First-principles data

Q: What does r²SCAN+rVV10 give for a Si atom (in C8H21N2Si; bonded to H and 2 N, and to N of the surface) of reacted SiH2(NEt2)2 (split into C8H21N2Si (on N and Si) and H (on Si)) on bare (0001) face of beta-Si3N4 (at a coverage of 0.67/nm²) (remark: the surface is metastable, as it has a lower form; other products may be lower)?
A: The d(Si–H) is 1.47 Å, the shortest Si–N bond length is 1.72 Å, the max. Si-N bond distance is 1.86 Å, the adsorbate–surface Si–N bond length is 1.71 Å and the height h above the top non-H atom of the adsorbate-free slab is 1.4 Å.

Q: What does r²SCAN+rVV10 give for a Si atom (in Cl2HSi; bonded to H and 2 Cl, and to 4 Cu of the surface) of reacted SiHCl3 (split into Cl2HSi (on Cu) and Cl (on Cu)) on pristine Cu(100) (at a coverage of 0.99/nm²) (remark: other products may be lower)?
A: The d(Si–H) is 1.60 Å, the shortest Si–Cl bond length is 2.07 Å, the max. Si-Cl bond distance is 2.17 Å, the shortest Si–Cu_surf bond distance is 2.38 Å, the d_max(Si–Cu_surf) is 2.68 Å and the height h above the top non-H atom of the adsorbate-free slab is 1.8 Å.